Computed values

compound	symmetry	case	functional	surface energy [J/m²]
LiAg₂Cd	P4/mmm	(110) surface, 6.8 Å film	PBEsol	0.8